Calculations on the (52-70) surface of Fe12Rh (R-3) with DFT (r2SCAN) yield a specific surface energy of 2.47 J/m2.
Calculations on the (001) surface of Lu17Al6OsO36 (P1) with DFT (r2SCAN) yield a specific surface energy of 1.45 J/m2.
Calculations on the (311) surface of Ni6GeO8 (Fm-3m) with r2SCAN+U (remark: may be polar) yield a specific surface energy of 1.84 J/m2.
With DFT (r2SCAN), we obtain for Nb2W3Mo4 (102) (I4/mmm, #139) a specific surface energy of 3.63 J/m2.
Calculations on the (011) surface of AlTaO4 (P2/c) with DFT (r2SCAN) yield a specific surface energy of 1.29 J/m2.
Calculations on Mn2Al2Ge (010) (C2/m, #12) with DFT (r2SCAN) yield a specific surface energy of 1.21 J/m2.
Calculations on TiTa4W3 (001) (Pmmm, #47) with DFT (r2SCAN) yield a specific surface energy of 2.77 J/m2.
Calculations on Th2ScGa2 (100) (P4/mbm, #127) with DFT (r2SCAN) yield a specific surface energy of 1.46 J/m2.
With DFT (r2SCAN), we obtain for Sc3ZnGa2 (0001) (P-3m1, #164) a specific surface energy of 1.44 J/m2.
Calculations on Ta2Ir3B5 (051) (Imm2, #44) with DFT (r2SCAN) yield a specific surface energy of 2.79 J/m2.
Calculations on Sn5O6 (110) (P21/c, #14) with r2SCAN+rVV10 yield a specific surface energy of 0.70 J/m2.
With DFT (r2SCAN), we obtain for the (110) surface of CuAlSeS (I212121) a specific surface energy of 0.54 J/m2.
Calculations on NbCrSi (10-10) (P-62m, #189) with DFT (r2SCAN) yield a specific surface energy of 2.79 J/m2.
With DFT (PBEsol), we obtain for Ti2CuGa (311) (P4/mmm, #123) a specific surface energy of 2.05 J/m2.
With DFT (r2SCAN), we obtain for BiTiNbO6 (1-11) (P1, #1) a specific surface energy of 0.62 J/m2.
With r2SCAN+rVV10, we obtain for BaZnOTe (11-20) (P63mc, #186) a specific surface energy of 0.55 J/m2.